crystal	symmetry	case	functional	remark	dissolution energy of Ni at the rate-limiting saddle point (reference: bulk nickel) [eV]
cubic W	Pm-3n, cubic	migration of the Ni interstitial	optB86b-vdW on r²SCAN geometries	not checked against measurements	5.17